Calculated properties

| compound | space group | case | theory | remark | ¹⁷⁷Hf isotropic hyperfine parameter a_iso [MHz] | dipolar ¹⁷⁷Hf hyperfine coupling constant T (A∥ = a_iso + 2T) [MHz] |
|---|---|---|---|---|---|---|
| o-hafnium oxide | No. 29 | silicon–tantalum defect pair (Si_Hf–Ta_Hf), charge -2, spin 1/2, about C1 symmetry, nucleus: Hf with 7 O at 2.05 to 2.30 Å, 3.47 Å from the atom with the most spin | r²SCAN on HSE06 geometries | hardly checked against measurements for such a metal; the electron may be partly the host's own; the isotropic part lacks core polarization | 11.6 | -0.24 |